Calculated properties

Formula, Symmetry, Theory, Remark, Result
Pt12AgIn3, P4/mmm, r²SCAN, -, In 5p electron count per atom (filled states) 2.1; barycentre of the filled part of the In 5p band referenced to the Fermi energy -4.79 eV
Ca2AlSi, Amm2, r²SCAN, -, real relative permittivity (n² − k²) at 633 nm 2.1; imaginary relative permittivity (2nk) at 633 nm 17
orthorhombic FeHfF₆, Immm, HSE06, -, calculated minimum direct energy gap 4.10 eV; calculated band-gap energy (incl. SOC) 4.06 eV
Ag5Al2, C2/c, r²SCAN, -, average QTAIM atomic volume of Ag 18.5 Å³; average QTAIM atomic volume of Al 11.9 Å³
monoclinic ScAs₃O₉, Cc, r²SCAN+SOC, -, valence-band spin splitting 0.00 meV; magnitude of the conduction-band spin splitting 0.00 meV
tetragonal Sc₂WMn₅B₂, P4/mbm, r²SCAN, -, spontaneous magnetization 0.89 T; spin polarisation P(E_F) -3 %
monoclinic Ni₂Pd₈Ag, C2/m, r²SCAN, -, Ni 3d PDOS at E_F (states/eV/Ni atom) 0.63; Pd 4d PDOS at E_F (states/eV/Pd atom) 0.67; Ag 4d PDOS at E_F (states/eV/Ag atom) 0.088
orthorhombic Mn₂Pd₅Al, Pbam, r²SCAN, -, magnetization M 1.2 μB per atom
orthorhombic RhCu₁₄Zn, Amm2, r²SCAN, -, Fermi-level density of states 0.36 per eV per atom
monoclinic Cd(O₂)Cl₂, C2/m, r²SCAN+rVV10 shifted to the HSE06 gap, -, refractive index in the long-wavelength limit 1.67; optical permittivity ε_opt 2.79; refractive index at a wavelength of 589 nm 1.69; double refraction at long wavelengths 0.128; optical birefringence at 589 nm 0.136; Abbe no. 47
tetragonal CePrO₂Te, I4mm, HSE06, 4f levels left out, calculated minimum direct energy gap 2.74 eV
tetragonal Ni₄IrPd₃, I4/mmm, r²SCAN, "metallic, and in good metals electrons carry most of the heat", B/G 2.52; longitudinal speed of sound 5.12 km s⁻¹; transverse elastic wave velocity v_t 2.61 km s⁻¹; v_m 2.92 km s⁻¹; Debye temperature θ_D 371 K; glass limit of κ_lat 1.0 W/(m·K)
Na2(SH)I, P21/m, r²SCAN, -, volume per atom 23 Å3/atom
tetragonal RbF₂, I4/mmm, r²SCAN, -, distance between nearest fluorine atoms 1.95 Å; NN Rb–F separation 2.85 Å
hexagonal Ni₃In₂Sn, P6/mmm, r²SCAN, -, C_abs/V of a small sphere in water (400–700 nm) 21 μm²/μm³; C_abs/V of a small sphere in water (700–1350 nm) 4.0 μm²/μm³
tetragonal BiMg₃₀CoO₃₂, P4/mmm, r²SCAN+U, -, magnetization M 0.0 μB per atom
trigonal Pr₃Al₄Si₆, P3̄m1, r²SCAN, -, real relative permittivity (n² − k²) at 633 nm 6.8; imaginary relative permittivity (2nk) at 633 nm 20
tetragonal Y₂Ir₅SnSi₂, P4/mbm, r²SCAN, -, Fermi-level density of states 0.28 per eV per atom
monoclinic AgIr₃O₉, P2₁/m, r²SCAN, -, average partial charge on silver by Bader partitioning 0.98 e; average partial charge on iridium by Bader partitioning 2.18 e; average partial charge on oxygen by Bader partitioning -0.84 e
monoclinic KZn₄(BO₃)₃, P2/c, r²SCAN, -, electron DOS mass m_de 0.49 m_0; effective DOS N_c (T = 300 K) 8.5e+18 cm⁻³; energy separation to the next conduction band 0.85 eV; hole effective mass 4.0 m_0; hole DOS effective mass 9.3 m_0; VB effective density of states at 300 K 7.2e+20 cm⁻³
orthorhombic YAgIn₆, Cmmm, r²SCAN, -, real relative permittivity (n² − k²) at 633 nm -26; imaginary relative permittivity (2nk) at 633 nm 24
maricite NaFePO₄, -, r²SCAN+U, -, electron effective mass m* 1.20 m_0
tetragonal FeCoPt₂, P4/mmm, r²SCAN, -, plasma frequency 6.39 eV; Fermi velocity v_F (rms) 7.06 ×10⁵ m/s; product of electrical resistivity ρ and carrier mean free path λ 10.5 ×10⁻¹⁶ Ω m²; min. plasma freq. 6.35 eV; largest principal value of ω_p 6.48 eV; best-axis ρλ 9.56 ×10⁻¹⁶ Ω m²
BaCu13, Fm-3c, r²SCAN, -, Ba 5d PDOS at E_F (states/eV/Ba atom) 0.55; Cu 3d PDOS at E_F (states/eV/Cu atom) 0.097